PET-MAD-S 1.6 (machine-learned potential) predicts that ordered LiGa0.5Al0.5O2 [No. 82] has a B0 of 101 GPa. PET-OMAD-S (machine-learned potential) gives Pt2TaMg [No. 25] a B0 of 190 GPa. LDA predicts that InAlPSb [Pmc21] has a B0 of 64 GPa. PBEsol gives Sn2Sc2O7 [No. 12] a B0 of 117 GPa. PBEsol predicts that Ta5Zr [Cmmm] has a B0 of 178 GPa. SevenNet-l3i5 (machine-learned potential) predicts that ZrSrP2O8 [No. 147] has a B0 of 68 GPa. PET-MAD-S 1.6 (machine-learned potential) predicts that Al3RhIr2Zr3 [No. 189] has a B0 of 149 GPa. PET-OMat-S (machine-learned potential) gives CuPdO2 [No. 166] a B0 of 152 GPa. SevenNet-0+D3(BJ) (machine-learned potential) predicts that SnSrSeO6 [No. 149] has a B0 of 97 GPa. MACE-MPA-0 (machine-learned potential) predicts that TaTiGe [No. 139] has a B0 of 153 GPa. PBEsol predicts that AlIr2Mg2 [No. 71] has a B0 of 124 GPa. PBEsol predicts that Au3Ru [No. 221] has a B0 of 203 GPa.